First-principles data

formula	symmetry	case	theory	remark	result	lab value
Co4Fe3Pd	P-6m2	-	DFT-PBEsol	-	formation energy 0.10 eV atom⁻¹	-
tetragonal PtNi6Cu	P4/mmm	-	DFT-PBEsol	-	total magnetic moment per atom 0.46 μB/atom	-
cubic MoNi7	Fm-3m	-4.5% biaxial strain in the (001) plane, other dimensions held	EAM (force field)	-	energy relative to the unstrained structure 61.12 meV atom⁻¹; average of the two in-plane principal stresses (tension taken as positive) -21.60 GPa	-
trigonal Ga2AlN3	P3m1	+2% biaxial strain in the (0001) plane	DFT-PBEsol	-	energy relative to the unstrained structure 10.97 meV atom⁻¹; average of the two in-plane principal stresses (tension taken as positive) 8.148 GPa	-
tetragonal CdPb4Se5	I4/mmm	+1% biaxial strain in the (110) plane	hybrid DFT (HSE06)	-	ε_zz (z normal to the (110) plane) -0.167 %	-
tetragonal RbMg4PAs2	P4/mmm	-	AM05	-	Debye temperature from elastic wave velocities 253.9 K	-
orthorhombic ordered SnS0.75Te0.25	Cmmm	at 2 GPa	PET-OMat-S (machine-learned potential)	-	atomic volume 25.9 Å³/atom	-
triclinic C6F8O4	P-1	+3% uniaxial strain along [100], other dimensions held	PBEsol+D3(BJ)	doubtful	CBM effective mass 6.51 mₑ	-
TaMoAsP	Imm2	+1.5% uniaxial strain along [100]	DFT (r2SCAN)	-	density of states within about 0.2 eV of the Fermi energy 0.357 states/eV per atom; Fermi-surface average of v_F 5.066 10⁵ m/s; energy relative to the unstrained structure 3.137 meV atom⁻¹; longitudinal stress in uniaxial tension (+) or compression (−) 4.212 GPa	-
tetragonal YLuK2F8	P4/mmm	-	SevenNet-0 (machine-learned potential)	-	lowest zone-centre optic mode frequency (negative when imaginary) 28.94 cm^-1	-
rhombohedral YWN3	R3c	-	DFT-PBEsol	-	G_H 51.35 GPa; polycrystalline Young's modulus (Hill) 141.9 GPa; elastic tensor component C11 392.9 GPa; elastic tensor component C12 200.1 GPa; elastic tensor component C13 121.2 GPa	-
Mn2Fe3Ni3	R-3m	-	DFT-PBEsol	doubtful	total magnetic moment per atom 0.50 μB/atom	-
Rh7Co	Fm-3m	-	DFT-PBEsol	not the ground state	atomic volume 13.2 Å³/atom	-
FePtNi3	Cmcm	-	PET-OMat-S (machine-learned potential)	-	formation energy -0.11 eV atom⁻¹	-
monoclinic Co3Ni4Pt	P2/m	-	DFT-PBEsol	-	total magnetic moment per atom 1.01 μB/atom	-
orthorhombic SbSe	Imm2	-4.5% biaxial strain in the (010) plane, other dimensions held	r2SCAN+D3(BJ)	-	density of states within about 0.2 eV of the Fermi energy 0.105 states/eV per atom; energy relative to the unstrained structure 53.60 meV atom⁻¹; average of the two in-plane principal stresses (tension taken as positive) -7.609 GPa	-
rhombohedral NbMoS2Se2	R3m	at 3 GPa	rev-vdW-DF2	-	atomic volume 18.6 Å³/atom	-
monoclinic ordered Hf2In0.5Ga0.5	C2/m	-	DFT-PBEsol	doubtful: the average over energy may be far from the value at the Fermi level itself, and can even change the other way	density of states within about 0.2 eV of the Fermi energy 0.594 states/eV per atom	-
Co2CrGaO6	R3	-	DFT-PBEsol	-	maximum spin magnetic moment on a single atom 2.532 Bohr magnetons; median optical transition energy 1.321 eV	-
rhombohedral LuAlH6	R-3m	at 4 GPa	hybrid DFT (HSE06)	-	calculated minimum vertical band gap 3.846 eV; harmonic average of the effective mass of holes over crystal directions 0.430 mₑ	-
CaNi3Si2	P6/mmm	+2% biaxial strain in the (10-10) plane	DFT (r2SCAN)	-	density of states within about 0.2 eV of the Fermi energy 0.606 states/eV per atom; energy relative to the unstrained structure 9.099 meV atom⁻¹; average of the two in-plane principal stresses (tension taken as positive) 5.222 GPa	-
tetragonal HfZr2Hg3	I4/mmm	-	DFT (r2SCAN)	-	theoretical density 12.54 g cm⁻³; average distance from each atom to its closest neighbor 3.009 Å; cell length a 4.928 Å; c lattice constant 20.99 Å; average distance from the Hg site to its 8 nearest neighbors 3.022 Å	-
YPt2B2C	I4/mmm	+2% uniaxial strain along [001], other dimensions held	HISS+SOC	-	calculated electronic band gap 0.00 eV	unstrained YPt2B2C (LuNi2B2C type, I4/mmm): band gap 0 eV (a metal, no gap)
tetragonal Ba2Ag2ZnO2S2	I4/mmm	-	DFT-PBEsol	-	atomic volume 18.2 Å³/atom	-